Calculated properties

According to r2SCAN+rVV10 with HSE06 band edges, a vacant aluminum site in monoclinic GaAl₂Sb₃ (space group #9) (at (0.0, 0.42, 1.0) on Wyckoff site 4a, growth optimized to form this defect) (remark: further charges may be stable) has a formation energy (charge +1, Fermi level at VBM) of 2.28 eV, a formation energy (charge -1, Fermi level at VBM) of 2.81 eV, a formation energy (charge -2, Fermi level at VBM) of 3.34 eV and a formation energy (charge -3, Fermi level at VBM) of 4.12 eV.